formula  symmetry  case  theory  remark  result
Pt2BaSi  Pnma, no. 62  -  r2SCAN  -  η of the EFG at Si 0.05
IrNa5O6  C2/m, no. 12  -  r2SCAN  -  Fermi-level density of states g(EF) in the presence of SOC 0.30 per eV per atom
Fe0.65B0.28Ti0.07 amorphous alloy  -  -  r2SCAN  a learned potential made the glass; the density missed its lab check  mean coordination by solid-angle shells 12.020; mean bond length by solid-angle shells 2.44 Å
Sr3Ba3Sb2N2  P63/mmc, no. 194  nitrogen vacancy (V_{N})  r²SCAN+rVV10 with HSE06 band edges  further charges may be stable  transition level ε(3+/2+) measured from the VBM 0.11 eV; transition level ε(2+/+) measured down from the CBM 0.18 eV
sodium fluoride (001) covered by gold(111)  -  -  r²SCAN+rVV10  -  interface spacing 2.99 Å
SrAu4In4  P42/nmc  -  r2SCAN  -  magnitude of CQ(Au) 168 MHz; highest pure quadrupole resonance frequency of gold 85.3 MHz
Bi2Ge3Te6  R-3m, no. 166  n-type carriers  r²SCAN + SOC  The undoped crystal's own electrons and holes change the coefficient by 10 μV/K or more up to 10¹⁹ per cm³ at 300 K, up to 10¹⁹ at 600 K and up to 10²⁰ at 900 K, and the second set's often at heavier doping and lower temperature too. Those values, of which some even have their sign reversed, hang on the gap, and on giving electrons and holes the same relaxation time. r2SCAN usually makes a gap too narrow. HSE06 gives these bands a gap of 0.19 eV  Seebeck coefficient at 300 K and a carrier concentration of 1e+18 cm⁻³ 17 μV/K
RhMn2Si  I-4m2, no. 119  -  r²SCAN + SOC  -  MAE/V 0.073 MJ/m³; magneto-crystalline anisotropy energy E_MCA 0.012 meV per magnetic atom
BaIr2Zn  R-3m  -  r2SCAN  -  magnitude of CQ(Ir) 309 MHz; highest pure quadrupole resonance frequency of iridium 154 MHz
Al2AuBa2  C2/c, no. 15  -  r2SCAN  -  EFG tensor eigenvalue Vzz for Au 21.4 ×10²¹ V/m²; η of the EFG at Au 0.88
Al2IrCo  P4/mmm, no. 123  -  r2SCAN  -  EFG tensor eigenvalue Vzz for Co 0.27 ×10²¹ V/m²; magnitude of CQ(Co) 2.74 MHz; highest pure quadrupole resonance frequency of cobalt 0.587 MHz; EFG tensor eigenvalue Vzz for Ir -1.91 ×10²¹ V/m²; η of the EFG at Ir 0.00
Ti2O9P2  P-1, no. 2  oxygen vacancy (V_{O}), 2i site at (0.13, 0.78, 0.98)  r²SCAN with HSE06 band edges  -  ZPL (h⁺ capture at q = 0) 2.67 eV; reorganization energy for hole capture by the q = 0 defect 1.64 eV; free-to-bound emission peak (radiative hole capture, initial q = 0) 1.03 eV
GaScBa2S5  Cmc21, no. 36  -  r²SCAN+rVV10  -  1D u_rms(Ba) at 0 K 0.039 Å; 1D u_rms(Sc) at 0 K 0.047 Å; 1D u_rms(Ga) at 0 K 0.044 Å; 1D u_rms(S) at 0 K 0.053 Å
BaSn2VF8  P-1  -  r²SCAN + SOC  -  orbital moment of V with magnetisation in the [1 −0.68 0.05] direction -0.029 Bohr magnetons; orbital moment of V with magnetisation in the [0.80 1 −0.02] direction -0.026 Bohr magnetons
VCrMn2  P4/mmm  -  r²SCAN + SOC  -  MAE/V -0.012 MJ/m³; magneto-crystalline anisotropy energy E_MCA -0.0011 meV per magnetic atom
AgCa2Sr  P4/mmm, no. 123  -  r2SCAN  -  magnetic moment 0.00 μB/atom
ZrAuRbS3  P21/m, no. 11  -  r²SCAN+rVV10  -  EFG tensor eigenvalue Vzz for Rb 4.47 ×10²¹ V/m²; EFG tensor eigenvalue Vzz for Au 23.6 ×10²¹ V/m²; η of the EFG at Au 0.10
Ir6RuFe2  P-1, no. 2  -  r2SCAN  -  η of the EFG at Ru 0.90
Fe3Nb2Ge  R-3m, no. 166  -  r²SCAN + SOC  -  MAE/V 0.62 MJ/m³; magneto-crystalline anisotropy energy E_MCA 0.11 meV per magnetic atom
BeZnGe2N4  I-4, no. 82  zinc-site manganese (Mn_{Zn}), μi fixed by the host's decomposition phases  r²SCAN with HSE06 band edges  -  formation energy (charge +3, Fermi level at VBM) -1.23 eV; formation energy (charge +2, Fermi level at VBM) -1.03 eV; formation energy (charge +1, Fermi level at VBM) -0.50 eV; formation energy (charge 0, Fermi level at VBM) 0.72 eV
monoclinic zinc diarsenide (100) grown on rhombohedral bismuth triiodide (01-12)  -  -  r²SCAN+rVV10 with HSE06 band edges  this method missed its lab check  conduction band discontinuity ΔEc (positive if higher in ZnAs2) 0.73 eV
Fe14MnSi  Cmmm, no. 65  -  r2SCAN  -  Young's modulus of elasticity 180 GPa; universal elastic anisotropy index 1.5
Bi2MgS4  C2/m  -  HSE06 + SOC  -  S (undoped, second-best conducting axis, 900 K) -63 μV/K; thermoelectric power of the undoped crystal along its least conducting principal axis at 900 K 55 μV/K
PtNiFeTa  Pmmm, no. 47  -  r²SCAN + SOC  -  MAE/V 0.24 MJ/m³; magneto-crystalline anisotropy energy E_MCA 0.082 meV per magnetic atom